DFT results

According to DFT (r2SCAN), SrPbO2 (C2/c) has an electronic permittivity of 5.37, a lowest optical vibration of 53 cm⁻¹ and a highest vibration at Γ, with the longitudinal shift of 500 cm⁻¹.
At the DFT (r2SCAN) level, Sr3Zn3Sb4 (I-43d, No. 220) shows an electronic permittivity of 18.33.
According to DFT (r2SCAN), Tl2CaO4 (Cmcm, No. 63) has an electronic permittivity of 6.02, a lowest optical vibration at Γ of -47 cm⁻¹ and a highest vibration at Γ, with the longitudinal shift of 570 cm⁻¹.
At the DFT (r2SCAN) level, LaPtSb (F-43m, No. 216) shows an electronic permittivity of 20.25, a lowest optical vibration at Γ of 79 cm⁻¹ and a highest vibration at Γ, with the longitudinal shift of 154 cm⁻¹.
At the DFT (r2SCAN) level, palladium thiophosphate (Pd3P2S8) (P-3m1, No. 164) shows an electronic permittivity of 6.45.
At the DFT (r2SCAN) level, kyawthuite (bismuth antimonate) (C2/c, No. 15) shows an electronic permittivity of 4.95, a lowest optical vibration of 59 cm⁻¹ and a highest vibration at Γ, with the longitudinal shift of 774 cm⁻¹.
At the DFT (r2SCAN) level, Th3O4Br4 (C2/m, No. 12) shows an electronic permittivity of 3.65, a lowest optical vibration at Γ of 34 cm⁻¹, a highest vibration at Γ, with the longitudinal shift of 638 cm⁻¹ and a mean frequency of the polar vibrations of 89 cm⁻¹.
According to hybrid DFT (HSE06), cubic fluoroperovskite RbBeF3 has an electronic permittivity of 2.37, a lowest optical vibration at Γ of -476 cm⁻¹ and a highest vibration at Γ, with the longitudinal shift of 545 cm⁻¹.
According to DFT (r2SCAN), Sc(SCN)Cl2 (Pmc21, No. 26) has an electronic permittivity of 3.66.
In experiments on KTaO3 (Pm-3m), the electronic permittivity is 4.592. At the DFT (r2SCAN) level, potassium tantalate (KTaO3) (Pm-3m, No. 221) shows an electronic permittivity of 4.90.
At the DFT (r2SCAN) level, Na2CuP (Cmcm) shows an electronic permittivity of 8.74, a lowest optical vibration of 108 cm⁻¹, a highest vibration at Γ, with the longitudinal shift of 396 cm⁻¹ and a frequency of Na in step with its own copies of 158 cm⁻¹.
At the DFT (r2SCAN) level, WOI3 (Immm, No. 71) shows an electronic permittivity of 10.14.
At the DFT (r2SCAN) level, RbNa3Mg4F12 (Cmcm, No. 63) shows an electronic permittivity of 1.96, a lowest optical vibration of 55 cm⁻¹, a highest vibration at Γ, with the longitudinal shift of 591 cm⁻¹ and a frequency of Na in step with its own copies of 162 cm⁻¹.
At the DFT (r2SCAN) level, sodium nitrate (NaNO3) (R3m, No. 160) shows an electronic permittivity of 2.27, a lowest optical vibration at Γ of -94 cm⁻¹ and a highest vibration at Γ, with the longitudinal shift of 1493 cm⁻¹.
At the DFT (r2SCAN) level, LuZnF5 (Cm, No. 8) shows an electronic permittivity of 2.29, a lowest optical vibration at Γ of 81 cm⁻¹ and a highest vibration at Γ, with the longitudinal shift of 613 cm⁻¹.
At the hybrid DFT (HSE06) level, calcium metaniobate (CaNb2O6) (P-31m, No. 162) shows an electronic permittivity of 4.03, a lowest optical vibration at Γ of -110 cm⁻¹ and a highest vibration at Γ, with the longitudinal shift of 764 cm⁻¹.